Simulation summary

[rev-vdW-DF2] BSeF [R3m] (remark: without LO-TO splitting): highest optical phonon frequency at Γ = 1185 cm^-1
[DFT (PBEsol)] InGa5P5Sb [P3m1]: lowest ω_opt(Γ) (< 0 if imaginary) = 34.63 cm^-1
[DFT (PBEsol)] WRu2Zn [P4/mmm]: ⟨ρλ⟩ (orientational average) = 12.04 10⁻¹⁶ Ω m², in-plane ρ0 × λ (⊥ c) = 8.641 10⁻¹⁶ Ω m², bulk resistivity × MFP, c direction = 56.32 10⁻¹⁶ Ω m², Poisson's ratio (Voigt–Reuss–Hill average) = 0.337, longitudinal sound speed in the polycrystalline material = 5.322 km s⁻¹, transverse acoustic velocity vT in polycrystalline form = 2.640 km s⁻¹
[DFT (r2SCAN)] Hf4ZnCu [P4/mmm]: density of states within about 0.2 eV of the Fermi energy = 0.603 states/eV per atom, direction-averaged Drude plasma frequency = 3.439 eV, basal-plane Drude plasma energy ħω_p = 3.822 eV, Drude plasma frequency for light polarized along c = 2.502 eV, ⟨ρλ⟩ (orientational average) = 17.41 10⁻¹⁶ Ω m², in-plane ρ0 × λ (⊥ c) = 14.23 10⁻¹⁶ Ω m²
[vdW-DF-cx] ordered Sc0.25Al0.75N [Amm2], pressure: 10 GPa: calculated minimum direct energy gap = 3.209 eV
[mBEEF] ordered Cs0.5Na0.5LiSe [P4mm]: calculated minimum direct energy gap = 2.665 eV
[DFT (PBEsol)] Nb2W3 [R-3m]: lowest ω_opt(Γ) (< 0 if imaginary) = 159.7 cm^-1
[DFT (PBEsol)] Zr4AgCu [Cmmm]: ρ(300 K) = 30.4 micro-ohm cm